Calculated properties

PBEsol run on CuIn₂PS₂(100) (I-4m2), 8.0 Å slab finished: mean nearest-neighbour distance = 2.381 Å, z_max − z_min of the slab's atomic positions = 6.899 Å, shortest interatomic distance = 2.221 Å
PBEsol run on Ru2Al3 (I4/mmm), neutral Al vacancy (next to 9 Al and 5 Ru), 25-atom cell, Al-rich finished: energy of formation = 3.1 eV
PBE run on Hf₄CN(010) (Cmmm), 7.6 Å slab finished: mean nearest-neighbour distance = 2.234 Å, z_max − z_min of the slab's atomic positions = 6.670 Å, shortest interatomic distance = 2.198 Å
PBEsol run on SnGeSb₂Te₅ (Cm) finished: formation energy = -0.1 eV atom⁻¹